DFT results

Within ωB97M-V//ωB97X-D3(BJ), gaseous SiPhF3 (name: trifluoro(phenyl)silane) (remark: not checked against measurements) is found to have a vertical ionisation energy (VIE) of 9.76 eV and an adiabatic ionization energy of 9.44 eV.
the fragmentation of gaseous Pt(OH) into Pt⁻ and OH upon electron attachment was studied in CCSD(T)//ωB97X-D3(BJ) (remark: not checked against measurements), where its thermodynamic threshold (T = 0 K) equals 0.95 eV.
Within DFT (r2SCAN), Gd,F-codoped polar orthorhombic ZrO2 (Pca2₁) with Gd on 6.25% of cation sites and F on 3.12% of anion sites (stress-free, one Zr30Gd2O62F2 SQS, monodomain, 1 = long axis, 3 = polarization direction with fluorite as the nonpolar reference) (remark: not checked against measurements) is found to have a piezoelectric modulus e33 of -1.40 C m⁻², a piezoelectric modulus e31 of -1.83 C m⁻², a piezoelectric modulus e32 of -1.73 C m⁻², a piezoelectric modulus e15 of -0.29 C m⁻² and a piezoelectric modulus e24 of 0.76 C m⁻².
Within ωB97M-V//r²SCAN+rVV10, the reaction HfCl4 → HfCl3* + Cl* at a full inhibitor layer of bis(dimethylamino)dimethylsilane (bound by SiMe2(NMe2)2 + H* → SiC4H12N* + C2H7N; 1.7 per nm²), less one molecule per cell, on OH-terminated amorphous HfO2 (6.7 OH nm⁻²) (1.19 nm² surface unit cell) (remark: not checked against measurements; one patch of a glass that a learned potential made) is found to have a transition-state level, with the zero of energy at the separated reactants of -2.07 eV, a transition-state energy relative to the adsorbed state of 0.16 eV, an ETS(inhibited) − ETS(uninhibited), each at its best site of 0.47 eV and a reaction energy before product desorption, relative to the separated reactants of -2.50 eV.
Within ωB97M-V//ωB97X-D3(BJ), the GaF⁺ + OH dissociation channel of isolated GaF(OH)⁺ (remark: not checked against measurements) is found to have a ΔE_diss(0 K) of 3.95 eV.
Within RPBE ΔSCF on r²SCAN+rVV10 geometries, a Ta atom (in C10H28N5Ta; bonded to 5 N, and to O of the surface) of reacted Ta(NMe2)5 (split into C10H28N5Ta (on Ir and O) and 2 × H (on Ir)) on Ir(111) slab with a p(2×2) array of O adatoms in threefold fcc positions (¼ monolayer) (coverage = 0.98/nm2) (remark: its lab check passed, but had no case like this; its calibration, in a metal, may not carry over; other products may be lower; less sure for a transition metal in a compound) is found to have an EB(Ta 4f7/2) (EF = 0, calibrated to one experimental line) of 24.07 eV.
A Ga atom (neighbours O at 1.83, 1.89 and 1.90 Å; H at 1.57 Å; nearest metal Ga at 3.00 Å; 1.57 Å from the defect) at an O vacancy holding one H (charge 0; as H on metal; the missing O was bonded to 3 Ga; nearest metals Ga at 1.7 Å, Ga at 2.2 Å, Ga at 2.4 Å, Ga at 3.1 Å and Zn at 3.5 Å) in amorphous Ga-Zn oxide (Ga:Zn = 5:1) was studied in DFT (r2SCAN) (remark: not checked against measurements; a learned potential made the glass; this method's Ga and In couplings were 30 to 70% too small in two measured radicals; the isotropic part lacks core polarization; this form is never the stable one in HSE06), where its isotropic hyperfine coupling a_iso of gallium-69 equals -121 MHz, its gallium-69 principal hyperfine value of least magnitude equals -102 MHz, its principal ⁶⁹Ga HFCC (middle in magnitude) equals -128 MHz and its ⁶⁹Ga hyperfine coupling Azz (largest-magnitude principal value) equals -133 MHz.
Within RPBE//rev-vdW-DF2, adsorbed MoO2 on silicon-terminated MoSi2(10-11) (hexagonal polymorph) (remark: the same calculation in rev-vdW-DF2 missed its lab check on binding energies) is found to have a harmonic free energy of adsorption at 10 Pa and 200 °C of -3.05 eV, a harmonic free energy of adsorption at 10 Pa and 300 °C of -2.75 eV and a harmonic free energy of adsorption at 10 Pa and 400 °C of -2.45 eV.
Within RPBE-D3//r²SCAN+rVV10, HCOOH adsorbed on bare anatase TiO2(101) (coverage 0.86 per nm², intact) is found to have an energy of adsorption, negative when adsorption is favorable of -0.90 eV.
CoCp2 adsorbed on bare Pt(111) (associative (non-dissociative) adsorption at 0.94 nm⁻²) was studied in rev-vdW-DF2 (remark: the same calculation in r2SCAN+rVV10 missed its lab check; at best metastable, as a reacted form is lower in r2SCAN+rVV10), where its energy of adsorption, negative when adsorption is favorable equals -2.03 eV.
the reaction Ta(N(CH3)2)3N* + H* → Ta(N(CH3)2)2N* + HN(CH3)2* on N-terminated ε-TaN(10-11) was studied in r²SCAN+rVV10//rev-vdW-DF2 (remark: the same calculation in rev-vdW-DF2 missed its lab check; a lower path, on which other bonds change too, may exist), where its reaction barrier referenced to the separately adsorbed reactants equals 2.34 eV.
The reaction O-H* + GaMe3 → O-GaMe2* + CH4 (first ligand exchange) on amorphous SiO2 surface with 4.1 OH groups per square nanometer (1.45 nm² surface cell) was studied in r²SCAN+rVV10 (remark: not checked against measurements; one patch of a glass that a learned potential made), where its adsorption energy prior to reaction (negative values indicate binding) equals -0.81 eV, its net energy change from isolated reactants to isolated products equals -1.68 eV, its ΔE_rxn (separated reactants → separated products, best site found) equals -1.82 eV, its reaction energy from isolated reactants to adsorbed products (before desorption) equals -1.80 eV and its E_des of the gas-phase product equals 0.11 eV.
an interstitial Ru atom in phosphosilicate glass with P/Si ratio 1/8 (for q = 0, averaged over cells with only the lowest-energy site of each counted) was studied in DFT (r2SCAN) (remark: not checked against measurements; the glass is a bond-switching model), where its solution energy with bulk ruthenium as the reference state equals 4.18 eV and its solution energy relative to a free Ru atom equals -2.09 eV.
Within PBE0-D3(BJ)//ωB97X-D3(BJ), gaseous ZrCp(NH2) (name: amido(cyclopentadienyl)zirconium) (remark: not checked against measurements) is found to have a vertical ionisation energy (VIE) of 5.76 eV, an adiabatic ionization energy of 5.71 eV and a VEA of 0.30 eV.
Au single atom on pristine 1T-phase TiS2 monolayer, free-standing was studied in RPBE on r²SCAN+rVV10 geometries (remark: not checked against measurements), where its barrier to cross the sheet from its landing position equals 2.11 eV.
The reaction InCl3(PEt3)* + 3 H* (on O) → In vacancy holding 3 H + InCl3(PEt3)(g) at a top In atom (originally bonded to 5 O) on clean bixbyite In2O3(111) (surface unit cell of 1.78 nm²) was studied in HSE06-D3(BJ)//r²SCAN+rVV10 (remark: not checked against measurements; a state may be metastable; the last uptake includes an O atom's return to its site), where its desorption energy (E_des) of the etch product equals 2.99 eV.
V_O defect in the interface region of a-Al2O3 on a-InGa3Zn2O8 (site in the amorphous InGa3Zn2O8 film, 2.6 Å off interface 1, bonds to 1 gallium and 2 zinc) was studied in TASK (remark: one site in one model; a metastable level in HSE06; the same calculation in HSE06 missed its lab check), where its (+1/0) charge transition level above the VBM of amorphous InGa3Zn2O8 equals 1.06 eV.
Nd-doped monoclinic Hf0.5Zr0.5O2 (P21/c) with Nd on 18.8% of cation sites and charge-compensating vacancies on 4.69% of O sites (relaxed lattice parameters and positions (zero stress), one Hf13Zr13Nd6O61 SQS, no configurational averaging) was studied in r²SCAN+rVV10 (remark: a more distorted form of the stress-free monoclinic phase is lower), where its average Z*_Born(Nd) equals 4.07 e, its average Z*_Born(Hf) equals 5.15 e, its average Z*_Born(Zr) equals 5.14 e and its average Z*_Born(O) equals -2.59 e.
the W(110)/w-Al0.75Sc0.25N(0001)/W(110) capacitor in short circuit (8-cation-layer monodomain film, minority cations ordered in zigzag chains, sharp interfaces, bcc W electrodes strained to the film lattice) was studied in PBEsol on r²SCAN+rVV10 geometries (remark: the same calculation in r2SCAN+rVV10 missed its lab check; the electrode is strained by up to 6.7%; includes any change in the interface's bonding), where its change in electron Schottky barrier height on polarization reversal (P away from minus toward the electrode) equals -0.83 eV.
Cu on Ga's site in zinc-blende GaAs in F-43m (charge -2) was studied in hybrid DFT (HSE06), where its Cu self-force constant (same in all directions) equals 6.2 eV/Å².
The etch step *AlH2 + *H → AlH3(g) (the Al is an adatom, and takes H from the terrace) on Al(111) with a terrace H coverage of 8.2 nm⁻² (surface unit cell of 1.10 nm²) was studied in RPBE//r²SCAN+rVV10 (remark: not checked against measurements), where its ΔE_rxn (to separated products) equals 0.05 eV, its reaction energy with the adsorbed products as the final state equals -0.29 eV, its desorption energy of the volatile product equals 0.34 eV, its ΔEr to the lowest-energy adsorbed product found equals -0.55 eV and its desorption energy of the gaseous product relative to its most stable adsorbed state found equals 0.60 eV.
a shorted capacitor of polar (Pca21) Hf0.5Zr0.5O2 (001) between Si-ended WSi2(001) electrodes (8 cation planes thick, ordered alloy, tetragonal WSi2 strained to fit the film, abrupt single-domain model, polarization counted from cubic fluorite, at the interface that the polarization points away from) was studied in r²SCAN+rVV10 (remark: not checked against measurements), where its areal density of Hf(film)–Si(electrode) contacts equals 3.8 per nm², its minimum Hf(film)–Si(electrode) interatomic distance d_min equals 2.77 Å, its mean contact distance d(Hf_film–Si_electrode) equals 3.07 Å, its areal density of Zr(film)–Si(electrode) contacts equals 7.6 per nm², its minimum Zr(film)–Si(electrode) interatomic distance d_min equals 2.85 Å and its mean contact distance d(Zr_film–Si_electrode) equals 3.23 Å.
When Ag (Fm-3m) is measured, the mean surface energy is 1.14 J/m². Within r²SCAN+rVV10 on rescaled PBEsol geometries, the (110) face of Ag (silver) in Fm-3m, no. 225 (unreconstructed surface) (remark: not checked against measurements) is found to have a surface energy per unit area of 1.33 J/m².
Li2Rh3B2 in Pbam (r2SCAN structure, axes c < a < b) was studied in LAK, where its resistivity–mean free path product for transport along a, constant-λ approximation equals 23.8 ×10⁻¹⁶ Ω m², its b-axis ρ₀λ figure of merit in the constant-mean-free-path approximation equals 27.1 ×10⁻¹⁶ Ω m², its c-axis ρ₀λ figure of merit in the constant-mean-free-path approximation equals 18.2 ×10⁻¹⁶ Ω m² and its product of bulk resistivity and electron mean free path ρ0λ (constant λ, conductivity averaged over directions) equals 22.4 ×10⁻¹⁶ Ω m².
Within DFT (r2SCAN), an O atom (bonded to 1 In, 1 Ga and 2 Zn; 3.34 Å from the defect) at interstitial H (charge +1; as a hydroxyl; nearest metals In at 2.6 Å, In at 2.8 Å, Ga at 2.8 Å, In at 2.9 Å and Ga at 3.1 Å) in a-In–Ga–Zn–O with cation ratio In:Ga:Zn = 2:1:1 (remark: not checked against measurements; a learned potential made the glass; without the cell's charged background, about 0.2 eV higher per unit of positive charge; with the core hole its sign may differ) is found to have an initial-state O 1s core-level shift (CLS) from the mean O binding energy in the defect-free film of 0.54 eV and an initial-state ΔBE(O 1s) vs. the same atom without the defect of 0.07 eV.
Be/O co-substituted zinc-blende GaN with cation-site Be and anion-site O fractions of 4.17% and 4.17% respectively (relaxed lattice parameters and positions (zero stress), one Ga46Be2N46O2 SQS, no configurational averaging) was studied in DFT (PBEsol) (remark: not checked against measurements), where its unit-cell edge length a equals 4.479 Å.
Within ωB97M-V/SMD//B3LYP-D4, the aqueous cleavage of the Ge-Si bond of Ge(OSiH3)2(SiH3)-SiH3 (a cluster model of SiGe under its native oxide) by water (3 further explicit waters, in pure water, direct path with no adduct) (remark: this method missed its lab check; the change with temperature is unreliable; ωB97M-V's barriers for Ge and SiGe are far above those from measured etch rates) is found to have a largest free energy barrier at 80 °C measured from the reactants or any preceding minimum of 167.8 kJ mol⁻¹, a log10 of the pseudo-first-order Eyring rate constant per bond in s⁻¹ at 80 °C in pure water of -12.0, a largest free energy barrier at 160 °C measured from the reactants or any preceding minimum of 182.4 kJ mol⁻¹ and a log10 of the pseudo-first-order Eyring rate constant per bond in s⁻¹ at 160 °C in pure water of -9.0.
A Zn atom (bonded to 4 O at 1.92 to 2.09 Å) in amorphous InZnO_x (In/Zn = 1/5) (non-defective cell, melt-quench realization 1) was studied in r²SCAN with semicore states (remark: such values missed their lab check; a learned potential made the glass), where its ⁶⁷Zn NMR quadrupolar coupling parameter C_Q equals 16.9 MHz.
Within LAK on r²SCAN geometries, a Zn atom (bonded to 5 O; 3.84 Å from the defect) at interstitial H (charge -1; as H on metal; nearest metals Zn at 1.7 Å, Zn at 1.7 Å, Zn at 2.5 Å, Zn at 2.7 Å and Zn at 2.8 Å) in amorphous InZnO_x (In/Zn = 1/3) (remark: such values missed their lab check; a learned potential made the glass; usually not the lowest form at this charge) is found to have a ⁶⁷Zn NMR quadrupolar coupling parameter C_Q of 18.5 MHz.
Within HSE06-D3(BJ)//r²SCAN+rVV10, the reaction N-H* + MoO2Cl2 → N-MoO2Cl* + HCl at a full inhibitor layer of 2,2,6,6-tetramethyl-3,5-heptanedione (enol) (bound by Hthd + NH2* → C11H19O2* + NH3; 1.7 per nm²) on a-Si3N4 with 4.3 NH2/nm² and 4.3 NH/nm² (1.16 nm² surface unit cell) (remark: not checked against measurements; its edge-sharing tetrahedra may be unusually reactive; one patch of a glass that a learned potential made; the slab has a lower form) is found to have an E(separated products) − E(separated reactants) of 0.80 eV.
Ti-alloyed polar Pca2₁ Hf0.5Zr0.5O2 with Ti on 6.25% of cation sites ((111) film with εxx = εyy = +1% in the film plane, one Hf15Zr15Ti2O64 SQS supercell, homogeneous reversal, former spacer layers carrying the polarization afterwards and former polar layers acting as spacers) was studied in HSE06 on r²SCAN+rVV10 geometries (remark: not checked against measurements; may be too low, as this method's own top may lie elsewhere; another path to the same state is lower), where its ferroelectric switching energy barrier equals 25.8 meV per formula unit.
Within LAK on r²SCAN geometries, an O atom (bonded to 4 Zn; 3.17 Å from the defect) at interstitial H (charge -1; as H on metal; nearest metals Zn at 1.6 Å, Zn at 2.7 Å, Zn at 2.8 Å, Zn at 3.0 Å and Zn at 3.2 Å) in amorphous GaZnO_x (Ga/Zn = 1/5) (remark: such values missed their lab check; a learned potential made the glass; usually not the lowest form at this charge; includes a lasting rearrangement of the glass) is found to have a ¹⁷O quadrupolar coupling constant C_Q of -1.29 MHz.